Relaxed structures from a DFT study of Ba on Hf's site next to C on O's site in HfO2 (P21/c); on the O site with 3 Hf at 2.04 to 2.14 Å

They can include metastable forms, forms that only their symmetry keeps from distorting, and reference structures, such as a clean host or a free molecule. Many lattices were held, and may come from another functional. Learned potentials proposed many of the starting structures, and made any amorphous part.

A supercell with the defect (1 Ba, 1 C, 47 Hf and 95 O atoms, charge +2), relaxed in r2SCAN:
144
Lattice="-4.2489 10.3633 -5.2169 4.2489 10.3633 5.2169 11.0918 -5.1816 -5.2374" pbc="T T T"
O 6.131 6.559 -7.842
O 6.484 3.684 -7.686
O 6.714 9.046 -7.741
O 8.708 1.351 -7.236
O 3.342 6.032 -7.032
O 8.469 11.244 -7.037
Hf 5.083 4.999 -6.786
Hf 5.11 10.113 -6.759
O 8.563 5.936 -6.647
O 9.101 3.345 -6.522
Hf 7.297 7.521 -6.305
Hf 2.229 7.567 -6.337
Hf 6.987 2.354 -6.231
O 9.048 8.608 -6.059
O 8.961 -1.57 -6
O 3.923 3.446 -6.005
O 3.919 8.643 -6.026
O -1.353 8.835 -5.732
O 10.804 -3.856 -5.452
O 10.811 1.295 -5.38
O 5.632 1.209 -5.294
O 0.64 6.424 -5.35
O 5.726 6.403 -5.288
O 0.603 11.609 -5.31
O 5.711 11.596 -5.338
O 10.821 11.556 -5.346
O 10.955 6.527 -5.246
O 6.228 3.89 -5.102
O 1.111 9.068 -5.138
O 6.232 9.082 -5.129
O 8.069 1.698 -4.554
O 2.932 6.912 -4.427
O 2.92 12.071 -4.435
O 8.018 12.055 -4.428
O -2.184 12.435 -4.394
O 7.992 6.99 -4.32
Hf -0.377 7.792 -4.197
Hf -0.425 13.249 -4.171
Hf 4.645 13.16 -4.157
Hf 9.69 13.161 -4.164
Hf 9.845 -2.453 -4.125
Hf 9.803 2.74 -4.071
Hf 4.605 2.8 -4.087
Hf 4.662 7.983 -4.134
Hf 9.731 7.998 -4.117
Ba -2.879 10.256 -3.802
Hf 11.953 10.512 -3.806
Hf 6.907 0.17 -3.674
Hf 12.011 0.212 -3.71
Hf 1.828 5.375 -3.712
Hf 6.876 5.401 -3.704
Hf 12.016 5.434 -3.651
Hf 1.746 10.57 -3.723
Hf 6.834 10.569 -3.71
Hf 6.869 15.764 -3.731
O 8.612 4.298 -3.552
O 8.609 -0.91 -3.406
O 3.517 4.346 -3.422
O 3.435 9.474 -3.415
O 8.588 9.517 -3.432
O 3.466 14.65 -3.419
O 8.553 14.679 -3.434
O 5.302 1.314 -2.702
O 10.406 1.33 -2.737
O 0.282 6.446 -2.717
O 5.305 6.53 -2.714
O 10.394 6.516 -2.721
O 10.481 11.585 -2.688
O 0.109 11.704 -2.709
O 5.279 11.697 -2.735
O 5.307 16.889 -2.742
O 0.46 9.08 -2.59
O 5.802 -1.327 -2.512
O 0.706 3.838 -2.49
O 5.811 3.843 -2.52
O 10.883 3.838 -2.515
O 5.768 9.04 -2.515
O 10.918 9.025 -2.519
O 0.709 14.232 -2.496
O 5.792 14.205 -2.515
C -1.784 7.694 -2.268
O 2.584 16.508 -1.889
O 2.502 0.855 -1.771
O 7.651 0.884 -1.848
O 7.602 6.013 -1.813
O 2.54 6.082 -1.795
O 12.735 6.108 -1.83
O 2.449 11.239 -1.827
O 7.605 11.232 -1.817
Hf 4.247 15.335 -1.575
Hf 4.221 -0.221 -1.513
Hf -0.783 4.894 -1.495
Hf 4.276 4.997 -1.521
Hf 9.335 4.975 -1.541
Hf 9.29 10.106 -1.546
Hf 4.216 10.173 -1.537
Hf -0.915 15.322 -1.536
Hf -0.728 10.39 -1.345
Hf 1.373 2.386 -1.073
Hf 6.443 2.373 -1.107
Hf 11.523 2.378 -1.086
Hf 1.351 7.559 -1.099
Hf 6.427 7.551 -1.105
Hf 11.56 7.584 -1.075
Hf 6.448 12.749 -1.094
Hf 1.4 12.815 -1.077
Hf 1.275 17.898 -1.123
O 8.17 3.437 -0.861
O 3.129 3.478 -0.893
O 13.115 3.549 -0.789
O 8.136 8.632 -0.815
O 2.985 8.709 -0.801
O 3.053 13.896 -0.771
O 9.988 6.44 -0.133
O 4.853 6.472 -0.101
O 4.861 11.64 -0.136
O 0.054 19.258 -0.076
O 10.433 3.928 0.097
O 0.262 3.965 0.091
O 5.421 3.964 0.078
O 0.134 9.13 0.122
O 5.337 9.118 0.078
O 10.455 9.107 0.099
O 0.258 14.273 0.101
O 5.383 14.294 0.11
O 2.112 17.108 0.647
O 7.201 6.883 0.748
O 12.319 6.909 0.788
O 2.021 6.958 0.784
O 2.13 12.088 0.803
O 7.164 12.08 0.831
Hf 3.786 8.007 1.08
Hf 8.898 7.978 1.075
Hf 3.823 13.172 1.103
Hf 6.021 5.425 1.511
Hf 5.987 10.564 1.523
O 2.698 4.456 1.748
O 2.584 9.479 1.829
O 7.683 9.414 1.881
O 2.595 14.677 1.889
O 4.437 6.537 2.501
O 4.455 11.686 2.459
O 4.933 9.041 2.673
Hf 3.349 10.151 3.706
